DFT results

## the reactant complex of the gas-phase protolysis Ru(Me-amd)2(CO)2 + (CH3)3CNH2 → Ru((CH3)3CNH)(Me-amd)(CO)2 + HMe-amd, singlet; HMe-amd: N,N'-dimethylacetamidine, Me-amd: N,N'-dimethylacetamidinate
ωB97X-D3(BJ) results
r(Ru–N) of the scissile bond: 2.09 angstrom
ruthenium-nitrogen bond order from Mayer analysis for the bond that the reaction breaks: 0.58
r(H–N) of the scissile bond: 1.04 angstrom
hydrogen-nitrogen bond order from Mayer analysis for the bond that the reaction breaks: 0.88
r_Ru–N (bond formed during the reaction): 2.18 angstrom
MBO(Ru–N) for the bond formed during the reaction: 0.42